DFT results

Task: estimate the r2SCAN result for Ag5La6Pd (Cmmm).
Answer: bare Drude plasma energy 4.30 eV, minimum unscreened plasma energy over polarizations 4.03 eV, lowest volume plasmon energy E_p 10.54 eV, plasmonic quality factor −ε_1/ε_2 at 633 nm 0.17, α_s (opaque sample) 42 % and visible light transmittance of a 10 nm film 33 %

Task: estimate the r2SCAN result for IrNb6Ru (Pm-3).
Answer: bare Drude plasma energy 4.65 eV, lowest volume plasmon energy E_p 16.16 eV, plasmonic quality factor −ε_1/ε_2 at 633 nm 0.12, α_s (opaque sample) 33 %, visible light transmittance of a 10 nm film 10 % and interband ε_2 averaged over 800–2500 nm 60

Q: What does r2SCAN+rVV10 give for K8O6Pa (R-3)?
A: The bare Drude plasma energy is 1.47 eV, the minimum unscreened plasma energy over polarizations is 0.06 eV, the lowest volume plasmon energy E_p is 1.07 eV, the threshold photon energy ħω_ib for interband absorption is 4.73 eV, the transparency bandwidth above the plasmon resonance is 3.66 eV and the α_s (opaque sample) is 86 %.

Q: What does r2SCAN give for AlCoFe2 (P4mm)?
A: The bare Drude plasma energy is 3.02 eV, the minimum unscreened plasma energy over polarizations is 0.96 eV, the lowest volume plasmon energy E_p is 17.31 eV, the α_s (opaque sample) is 41 %, the visible light transmittance of a 10 nm film is 17 % and the width of the hyperbolic region is 0.00 eV.

Q: What does r2SCAN give for LaPdAgSn2 (I-4m2)?
A: The bare Drude plasma energy is 5.14 eV, the minimum unscreened plasma energy over polarizations is 4.59 eV, the lowest volume plasmon energy E_p is 12.16 eV, the α_s (opaque sample) is 46 %, the visible light transmittance of a 10 nm film is 33 % and the width of the hyperbolic region is 0.00 eV.

Q: What does r2SCAN give for Ag4In8La (I4/mmm)?
A: The bare Drude plasma energy is 4.83 eV, the minimum unscreened plasma energy over polarizations is 4.56 eV, the lowest volume plasmon energy E_p is 10.83 eV, the plasmonic quality factor −ε_1/ε_2 at 633 nm is 0.70, the α_s (opaque sample) is 25 % and the visible light transmittance of a 10 nm film is 16 %.

Q: What does r2SCAN give for Al5BaPt2 (Immm)?
A: The bare Drude plasma energy is 4.77 eV, the minimum unscreened plasma energy over polarizations is 3.96 eV, the lowest volume plasmon energy E_p is 13.15 eV, the plasmonic quality factor −ε_1/ε_2 at 633 nm is 0.33, the α_s (opaque sample) is 41 % and the visible light transmittance of a 10 nm film is 31 %.

Q: What does r2SCAN give for Cu5Au2Si (I4/mmm)?
A: The bare Drude plasma energy is 7.22 eV, the minimum unscreened plasma energy over polarizations is 6.99 eV, the lowest volume plasmon energy E_p is 12.89 eV, the plasmonic quality factor −ε_1/ε_2 at 633 nm is 1.0, the α_s (opaque sample) is 28 % and the visible light transmittance of a 10 nm film is 35 %.

Q: What does r2SCAN give for AuNi2Te3 (P-3m1)?
A: The bare Drude plasma energy is 3.15 eV, the minimum unscreened plasma energy over polarizations is 2.73 eV, the lowest volume plasmon energy E_p is 17.12 eV, the plasmonic quality factor −ε_1/ε_2 at 633 nm is 0.28, the α_s (opaque sample) is 39 % and the visible light transmittance of a 10 nm film is 21 %.

Task: estimate the r2SCAN result for niobium indium carbide (R-3m).
Answer: bare Drude plasma energy 4.49 eV, minimum unscreened plasma energy over polarizations 4.43 eV, lowest volume plasmon energy E_p 17.17 eV, α_s (opaque sample) 45 %, visible light transmittance of a 10 nm film 26 % and width of the hyperbolic region 0.00 eV

Task: estimate the r2SCAN+rVV10 result for Hg2TaF6 (Cmmm).
Answer: bare Drude plasma energy 3.40 eV, minimum unscreened plasma energy over polarizations 0.27 eV, lowest volume plasmon energy E_p 3.32 eV, threshold photon energy ħω_ib for interband absorption 7.12 eV, transparency bandwidth above the plasmon resonance 3.80 eV and α_s (opaque sample) 64 %

Task: estimate the r2SCAN result for Ga3Pd4Sr2 (Cmce).
Answer: bare Drude plasma energy 3.47 eV, minimum unscreened plasma energy over polarizations 2.98 eV, lowest volume plasmon energy E_p 12.60 eV, plasmonic quality factor −ε_1/ε_2 at 633 nm 0.47, α_s (opaque sample) 37 % and visible light transmittance of a 10 nm film 36 %

Q: What does r2SCAN give for Ag7Ga3Zn2 (P2/m)?
A: The bare Drude plasma energy is 6.51 eV, the minimum unscreened plasma energy over polarizations is 6.19 eV, the lowest volume plasmon energy E_p is 9.91 eV, the plasmonic quality factor −ε_1/ε_2 at 633 nm is 1.6, the α_s (opaque sample) is 19 % and the visible light transmittance of a 10 nm film is 25 %.

Task: estimate the r2SCAN result for Ga3Pd2Sc3 (P-62m).
Answer: bare Drude plasma energy 4.15 eV, minimum unscreened plasma energy over polarizations 3.06 eV, lowest volume plasmon energy E_p 13.29 eV, plasmonic quality factor −ε_1/ε_2 at 633 nm 0.32, α_s (opaque sample) 37 % and visible light transmittance of a 10 nm film 27 %

Task: estimate the r2SCAN result for InMnNb6 (Pm-3).
Answer: bare Drude plasma energy 3.05 eV, lowest volume plasmon energy E_p 19.08 eV, plasmonic quality factor −ε_1/ε_2 at 633 nm 0.26, α_s (opaque sample) 34 %, visible light transmittance of a 10 nm film 16 % and interband ε_2 averaged over 800–2500 nm 70

Task: estimate the r2SCAN result for Cu2La2Sn (Cmmm).
Answer: bare Drude plasma energy 3.65 eV, minimum unscreened plasma energy over polarizations 2.96 eV, lowest volume plasmon energy E_p 12.17 eV, α_s (opaque sample) 42 %, visible light transmittance of a 10 nm film 28 % and width of the hyperbolic region 0.00 eV

Q: What does r2SCAN+rVV10 give for AuPbSb (P63mc)?
A: The bare Drude plasma energy is 3.52 eV, the lowest volume plasmon energy E_p is 12.69 eV, the plasmonic quality factor −ε_1/ε_2 at 633 nm is 0.18, the α_s (opaque sample) is 38 %, the visible light transmittance of a 10 nm film is 16 % and the width of the hyperbolic region is 0.00 eV.

Q: What does r2SCAN give for SiY2 (Cmcm)?
A: The bare Drude plasma energy is 1.75 eV, the minimum unscreened plasma energy over polarizations is 1.48 eV, the lowest volume plasmon energy E_p is 13.97 eV, the α_s (opaque sample) is 49 %, the visible light transmittance of a 10 nm film is 23 % and the width of the hyperbolic region is 0.00 eV.

Q: What does r2SCAN give for ZrNiP2 (Pnma)?
A: The bare Drude plasma energy is 3.01 eV, the minimum unscreened plasma energy over polarizations is 2.77 eV, the lowest volume plasmon energy E_p is 19.73 eV, the α_s (opaque sample) is 48 %, the visible light transmittance of a 10 nm film is 28 % and the width of the hyperbolic region is 0.00 eV.

Task: estimate the r2SCAN result for Ag2CuIn4 (C2/m).
Answer: bare Drude plasma energy 7.31 eV, minimum unscreened plasma energy over polarizations 6.41 eV, lowest volume plasmon energy E_p 10.56 eV, plasmonic quality factor −ε_1/ε_2 at 633 nm 1.3, α_s (opaque sample) 18 % and visible light transmittance of a 10 nm film 19 %

Task: estimate the r2SCAN result for Au4Ga4Sc3 (Immm).
Answer: bare Drude plasma energy 4.14 eV, minimum unscreened plasma energy over polarizations 2.40 eV, lowest volume plasmon energy E_p 12.49 eV, α_s (opaque sample) 43 %, visible light transmittance of a 10 nm film 28 % and width of the hyperbolic region 0.00 eV

Q: What does r2SCAN give for Ga6Nd (P4/nbm)?
A: The bare Drude plasma energy is 4.19 eV, the minimum unscreened plasma energy over polarizations is 2.50 eV, the lowest volume plasmon energy E_p is 13.97 eV, the α_s (opaque sample) is 36 %, the visible light transmittance of a 10 nm film is 12 % and the width of the hyperbolic region is 0.00 eV.

Task: estimate the r2SCAN result for Ta4C3 (C2/m).
Answer: bare Drude plasma energy 4.57 eV, minimum unscreened plasma energy over polarizations 3.79 eV, lowest volume plasmon energy E_p 23.27 eV, α_s (opaque sample) 44 %, visible light transmittance of a 10 nm film 23 % and width of the hyperbolic region 0.00 eV

Q: What does r2SCAN give for AsCu2Se2Te (Cmc2_1)?
A: The bare Drude plasma energy is 2.25 eV, the minimum unscreened plasma energy over polarizations is 1.91 eV, the lowest volume plasmon energy E_p is 17.19 eV, the α_s (opaque sample) is 62 %, the visible light transmittance of a 10 nm film is 34 % and the width of the hyperbolic region is 0.00 eV.

Task: estimate the r2SCAN result for PdPt5Bi (P4/mmm).
Answer: bare Drude plasma energy 5.69 eV, minimum unscreened plasma energy over polarizations 4.96 eV, lowest volume plasmon energy E_p 23.31 eV, plasmonic quality factor −ε_1/ε_2 at 633 nm 0.62, α_s (opaque sample) 27 % and visible light transmittance of a 10 nm film 20 %

Q: What does r2SCAN+rVV10 give for CoRuSe2 (P-4m2)?
A: The bare Drude plasma energy is 3.35 eV, the minimum unscreened plasma energy over polarizations is 1.23 eV, the lowest volume plasmon energy E_p is 21.26 eV, the α_s (opaque sample) is 54 %, the visible light transmittance of a 10 nm film is 27 % and the width of the hyperbolic region is 0.63 eV.

Task: estimate the r2SCAN result for C2STi3 (P6_3/mmc).
Answer: bare Drude plasma energy 2.50 eV, minimum unscreened plasma energy over polarizations 2.26 eV, lowest volume plasmon energy E_p 22.44 eV, α_s (opaque sample) 48 %, visible light transmittance of a 10 nm film 33 % and width of the hyperbolic region 0.00 eV

Q: What does r2SCAN give for DyNiP (P63/mmc)?
A: The bare Drude plasma energy is 3.57 eV, the minimum unscreened plasma energy over polarizations is 3.00 eV, the lowest volume plasmon energy E_p is 17.20 eV, the plasmonic quality factor −ε_1/ε_2 at 633 nm is 0.11, the α_s (opaque sample) is 54 % and the visible light transmittance of a 10 nm film is 43 %.

Q: What does r2SCAN give for AlIr2La2 (C2/c)?
A: The bare Drude plasma energy is 2.32 eV, the minimum unscreened plasma energy over polarizations is 2.20 eV, the lowest volume plasmon energy E_p is 12.27 eV, the α_s (opaque sample) is 45 %, the visible light transmittance of a 10 nm film is 27 % and the width of the hyperbolic region is 0.00 eV.

Q: What does r2SCAN give for Ba2Au3Sn (Pmm2)?
A: The bare Drude plasma energy is 3.45 eV, the minimum unscreened plasma energy over polarizations is 2.81 eV, the lowest volume plasmon energy E_p is 3.12 eV, the transparency bandwidth above the plasmon resonance is 0.00 eV, the plasmonic quality factor −ε_1/ε_2 at 633 nm is 0.22 and the α_s (opaque sample) is 48 %.

Task: estimate the r2SCAN result for Al2Ga3La2 (Cmcm).
Answer: bare Drude plasma energy 3.05 eV, minimum unscreened plasma energy over polarizations 2.73 eV, lowest volume plasmon energy E_p 13.31 eV, plasmonic quality factor −ε_1/ε_2 at 633 nm 0.10, α_s (opaque sample) 40 % and visible light transmittance of a 10 nm film 18 %

Task: estimate the r2SCAN result for Cu2Ga2Sr (I4/mmm).
Answer: bare Drude plasma energy 6.25 eV, minimum unscreened plasma energy over polarizations 4.77 eV, lowest volume plasmon energy E_p 12.50 eV, plasmonic quality factor −ε_1/ε_2 at 633 nm 1.4, α_s (opaque sample) 27 % and visible light transmittance of a 10 nm film 33 %